| compound | space group | case | theory | volume [Å3/atom] |
|---|---|---|---|---|
| TiNb2Si2C5 | R3m | - | r²SCAN | 12.5 |
| Rh5Au4 | I4/mmm | - | PET-OMat-S (machine-learned potential) | 15.8 |
| Y3Sb2Te | P-3m1 | - | HSE | 29.5 |
| ordered ZnS0.2Te0.8 | I-4m2 | - | PET-OMAD-S (machine-learned potential) | 26.1 |
| Y3AsTe2 | P-3m1 | +1.5% biaxial strain in the (0001) plane | GGA-PBEsol | 27.0 |
| half-Heusler ScPdSb | - | ε_biax = +1.5% in the (001) plane | PET-OMat-S (machine-learned potential) | 22.0 |
| RbBC | P6_3/mmc | - | r²SCAN | 12.8 |
| Na2ThAs2 | P-3m1 | ε_biax = -1.2% in the (11-20) plane | r2SCAN+SOC | 25.9 |